First-principles data

The reaction [C4H9O3P]H* + HfI4 → [C4H9O3P]HfI3* + HI at a full inhibitor layer of butylphosphonic acid (bound by BuPO3H2 + OH* → PC4H10O3* + H2O; 3.4 per nm²), less one molecule per cell, on non-crystalline SiO2 with 4.1 surface OH groups per square nanometer (simulation cell cross-section 1.45 nm²) was studied in r²SCAN+rVV10 (remark: not checked against measurements; from a constrained structure, not a true saddle; one patch of a glass that a learned potential made; the products lie above the transition state; the slab has a lower form), where its transition-state energy referenced to the reactants at infinite separation equals -1.69 eV.
Within LAK on r²SCAN geometries, an In atom (neighbours O at 2.06, 2.15, 2.15, 2.15 and 2.23 Å; nearest metal Zn at 3.01 Å; 2.72 Å from the defect) at interstitial H (charge 0; as H on metal; nearest metals Zn at 1.8 Å, In at 2.1 Å, In at 2.7 Å, Ga at 3.2 Å and In at 3.5 Å) in amorphous InGaZnO4 (cooled at 270 K/ps) (remark: a learned potential made the glass; the structure isn't a minimum in HSE06; the isotropic part lacks core polarization; this form is never the stable one in HSE06) is found to have a Fermi contact term for ¹¹⁵In of -70.4 MHz, a ¹¹⁵In HFCC (smallest-magnitude principal component) of -68.4 MHz, an intermediate-magnitude principal value of the ¹¹⁵In hyperfine tensor of -70.3 MHz and a ¹¹⁵In hyperfine interaction along the principal axis of strongest coupling of -72.5 MHz.